reaction cyclo[C(CH)CHCHCHCH]* → cyclo[CCHCHCHCH]* + CH* on Ni-terminated δ-Ni2Si(100) (axes b < a < c) by rev-vdW-DF2 (remark: not checked against measurements) → ΔrE for separately adsorbed species 0.91 eV
methyl-terminated amorphous SiO2 with residual OH (2.8 Si-CH3 and 1.4 OH per nm²), a model of SiOCH, reaction O-H* + hexyne → O-(hexyne·H)* (hexyne = 3-hexyne), 1.45 nm² surface unit cell by ωB97M-V//r2SCAN+rVV10 (remark: not checked against measurements; one patch of a glass that a learned potential made; the slab may have a lower form) → reaction energy with the products still adsorbed, referenced to the separated reactants -1.62 eV